Simulation summary

When a nanosheet of ordered SnS1.5Se0.5 is calculated with HSE03, the EA is 5.12 eV.